DFT results

With SevenNet-l3i5 (machine-learned potential), we obtain for PtPdH6 (#148) a wavenumber of the lowest-lying optical phonon at the Brillouin zone centre (negative if imaginary) of -431.8 cm⁻¹.
Calculations on InLi4La (#65) with PET-OMAD-S (machine-learned potential) yield a wavenumber of the lowest-lying optical phonon at the Brillouin zone centre (negative if imaginary) of -134.5 cm⁻¹.
Calculations on WVTi2N2 (#99) with DFT-PBEsol yield a wavenumber of the lowest-lying optical phonon at the Brillouin zone centre (negative if imaginary) of 54.13 cm⁻¹.
With DFT-PBEsol, we obtain for GaAl2As2Sb (Imm2) (+2.4% biaxial strain in the (010) plane) a wavenumber of the lowest-lying optical phonon at the Brillouin zone centre (negative if imaginary) of 69.28 cm⁻¹, a mean κ_lat (T = 300 K) of 25.26 W/m·K and a lattice thermal conductivity (κ_xx + κ_yy + κ_zz)/3 at 300 K with one isotope per element of 25.61 W/m·K.
Calculations on Nb2BP (P63/mmc) with PET-OMAD-S (machine-learned potential) yield a wavenumber of the lowest-lying optical phonon at the Brillouin zone centre (negative if imaginary) of 126.5 cm⁻¹.
With DFT-r2SCAN, we obtain for Ba4B2O6BrCl (#156) a wavenumber of the lowest-lying optical phonon at the Brillouin zone centre (negative if imaginary) of 51.95 cm⁻¹, a direction-averaged optical dielectric constant of 3.012, an isotropically averaged refractive index n(λ → ∞) of 1.736 and a Δn (n_e − n_o) of -0.051.
Calculations on NbPt2 (Immm) (+0.8% biaxial strain in the (001) plane) with SOGGA11 yield a wavenumber of the lowest-lying optical phonon at the Brillouin zone centre (negative if imaginary) of 98.44 cm⁻¹.
With DFT-PBEsol, we obtain for AlIn4P4Sb (#160) a wavenumber of the lowest-lying optical phonon at the Brillouin zone centre (negative if imaginary) of 27.03 cm⁻¹, a mean κ_lat (T = 300 K) of 7.696 W/m·K, an in-plane (⊥ c) lattice thermal conductivity at 300 K of 10.05 W/m·K and a lattice thermal conductivity (κ_xx + κ_yy + κ_zz)/3 at 300 K with one isotope per element of 7.717 W/m·K.
Calculations on AlNiPt2Co2 (#99) with MACE-MPA-0 (machine-learned potential) yield a wavenumber of the lowest-lying optical phonon at the Brillouin zone centre (negative if imaginary) of 71.46 cm⁻¹.
Calculations on CaBa2Se3 (#164) with DFT (LDA) yield a wavenumber of the lowest-lying optical phonon at the Brillouin zone centre (negative if imaginary) of 66.57 cm⁻¹.
With r2SCAN+D3(BJ), we obtain for RuCs2O2Cl4 (#139) a wavenumber of the lowest-lying optical phonon at the Brillouin zone centre (negative if imaginary) of -118.1 cm⁻¹, a direction-averaged optical dielectric constant of 2.890 and an isotropically averaged refractive index n(λ → ∞) of 1.700.
With DFT-r2SCAN, we obtain for Ag2GaInO4 (P-3m1) a wavenumber of the lowest-lying optical phonon at the Brillouin zone centre (negative if imaginary) of 13.30 cm⁻¹, a mean κ_lat (T = 300 K) of 14.06 W/m·K, an in-plane (⊥ c) lattice thermal conductivity at 300 K of 11.97 W/m·K, a c-axis lattice thermal conductivity at 300 K of 18.24 W/m·K and a lattice thermal conductivity (κ_xx + κ_yy + κ_zz)/3 at 300 K with one isotope per element of 14.16 W/m·K.
Calculations on CdGeTeO6 (#149) with BEEF-vdW yield a wavenumber of the lowest-lying optical phonon at the Brillouin zone centre (negative if imaginary) of 116.9 cm⁻¹.
With DFT-PBEsol, we obtain for Ba4SrTe5 (R-3m) (+3.6% uniaxial strain along [0001], other dimensions held) a wavenumber of the lowest-lying optical phonon at the Brillouin zone centre (negative if imaginary) of 32.86 cm⁻¹.
With DFT-PBEsol, we obtain for Pd5Ti3 (#123) (+0.8% (110) biaxial strain) a wavenumber of the lowest-lying optical phonon at the Brillouin zone centre (negative if imaginary) of 64.00 cm⁻¹.
Calculations on Sn3Pb3S2Se4 (C2) (+1% biaxial strain in the (010) plane) with PET-OMat-S (machine-learned potential) yield a wavenumber of the lowest-lying optical phonon at the Brillouin zone centre (negative if imaginary) of -41.48 cm⁻¹.
Calculations on rutile tin dioxide (uniaxial [100] strain of +1.2%) with DFT-r2SCAN yield a wavenumber of the lowest-lying optical phonon at the Brillouin zone centre (negative if imaginary) of 122.3 cm⁻¹, a mean κ_lat (T = 300 K) of 43.93 W/m·K, an in-plane (⊥ c) lattice thermal conductivity at 300 K of 36.81 W/m·K, a c-axis lattice thermal conductivity at 300 K of 58.17 W/m·K and a lattice thermal conductivity (κ_xx + κ_yy + κ_zz)/3 at 300 K with one isotope per element of 46.46 W/m·K. Measurements on unstrained SnO2 (P42/mnm) find a thermal conductivity of 0.311 W/(cm K) (ceramic, 315 K, 98 wt% SnO2, bulk density 6.5 g/cm3). Measurements on unstrained SnO2 (rutile, P42/mnm) find a thermal conductivity of 55 W/(m K) (in the basal plane). Measurements on unstrained SnO2 (tetragonal, P42/mnm) find a thermal conductivity of 51.4 W/(m K) (single crystal, along c, 298 K, laser flash).
Calculations on Hf2Ti2O (P4/mmm) (on the lattice of Hf2Zr2O) with BEEF-vdW yield a wavenumber of the lowest-lying optical phonon at the Brillouin zone centre (negative if imaginary) of 81.96 cm⁻¹.
Calculations on strontium zinc oxide (SrZnO2) (#62) (external pressure of 4 GPa) with rigid-ion Morse (force field) yield a wavenumber of the lowest-lying optical phonon at the Brillouin zone centre (negative if imaginary) of 33.69 cm⁻¹.
Calculations on SnCGeSi5 (Pmm2) (+6.75% shear strain between [001] and [010]) with DFT-PBEsol yield a wavenumber of the lowest-lying optical phonon at the Brillouin zone centre (negative if imaginary) of 65.05 cm⁻¹.
Calculations on Co2BaF6 (#162) (uniaxial [11-20] strain of +0.8%) with DFT-PBEsol yield a wavenumber of the lowest-lying optical phonon at the Brillouin zone centre (negative if imaginary) of 73.90 cm⁻¹.
With PET-OMat-S (machine-learned potential), we obtain for AgPt2Zr (#139) a wavenumber of the lowest-lying optical phonon at the Brillouin zone centre (negative if imaginary) of 112.5 cm⁻¹.
Calculations on Bi2PbIn2 (#12) with PET-OMat-S (machine-learned potential) yield a wavenumber of the lowest-lying optical phonon at the Brillouin zone centre (negative if imaginary) of 15.51 cm⁻¹.
Calculations on BaNiSn2 (R-3m) with DFT-r2SCAN yield a wavenumber of the lowest-lying optical phonon at the Brillouin zone centre (negative if imaginary) of 83.50 cm⁻¹, a phonon resistivity ρ_ph perpendicular to c at T = 300 K of 16.91 μΩ-cm, a 300 K lattice-scattering resistivity along c of 42.37 μΩ-cm, an electron-phonon mass enhancement parameter λ of 0.281 and a mean free path l_e of conduction electrons at 300 K of 10.10 nm.